{"compound": "PdK2O3", "space_group": "C2/m", "method": "SevenNet-0 (machine-learned potential)", "remark": "without LO-TO splitting", "highest phonon wavenumber at q = 0 (without LO–TO splitting) [cm^-1]": 454}
{"compound": "PdCuAs", "space_group": "F-43m", "method": "HSE06", "remark": "without LO-TO splitting", "highest phonon wavenumber at q = 0 (without LO–TO splitting) [cm^-1]": 198}
{"compound": "chromium monoxide", "space_group": "P42/mmc", "method": "LDA+U", "remark": "not the ground state; doubtful; without LO-TO splitting", "highest phonon wavenumber at q = 0 (without LO–TO splitting) [cm^-1]": 637}
{"compound": "GaCaSr2N3", "space_group": "P4/mmm", "system": "+3.6% shear, axes [110] and [001]", "method": "r²SCAN", "remark": "without LO-TO splitting", "highest phonon wavenumber at q = 0 (without LO–TO splitting) [cm^-1]": 826}
{"compound": "RaAl2Br6", "space_group": "R3", "system": "on the lattice of RaGa2Br6", "method": "PET-MAD-S 1.6+D3(BJ) (machine-learned potential)", "remark": "without LO-TO splitting", "highest phonon wavenumber at q = 0 (without LO–TO splitting) [cm^-1]": 452}
{"compound": "TiAu2Se3", "space_group": "Imm2", "method": "PBEsol", "remark": "without LO-TO splitting", "highest phonon wavenumber at q = 0 (without LO–TO splitting) [cm^-1]": 332}
{"compound": "CAS2", "space_group": "P-3", "method": "r²SCAN", "remark": "without LO-TO splitting", "highest phonon wavenumber at q = 0 (without LO–TO splitting) [cm^-1]": 1181}
{"compound": "B4N2PAs", "space_group": "P3m1", "method": "HISS", "remark": "without LO-TO splitting", "highest phonon wavenumber at q = 0 (without LO–TO splitting) [cm^-1]": 1105}
{"compound": "GeSiS2Se2", "space_group": "C2", "method": "PET-OMat-S (machine-learned potential)", "remark": "without LO-TO splitting", "highest phonon wavenumber at q = 0 (without LO–TO splitting) [cm^-1]": 496}
{"compound": "zinc-blende beryllium sulphide", "system": "uniaxially strained by -2% along [001]", "method": "PET-OMat-S (machine-learned potential)", "remark": "without LO-TO splitting", "highest phonon wavenumber at q = 0 (without LO–TO splitting) [cm^-1]": 564}
{"compound": "K2Sb2STe2Se", "space_group": "P1", "method": "r²SCAN", "remark": "without LO-TO splitting", "highest phonon wavenumber at q = 0 (without LO–TO splitting) [cm^-1]": 329}
{"compound": "MoNbN", "space_group": "P4/nmm", "method": "HISS", "remark": "without LO-TO splitting", "highest phonon wavenumber at q = 0 (without LO–TO splitting) [cm^-1]": 626}